Computed values

We ran GGA-PBEsol on Cd3Dy in I4/mmm (+2.4% uniaxial strain along [110]) and found that its net spin moment is 0.00 Bohr magnetons per atom.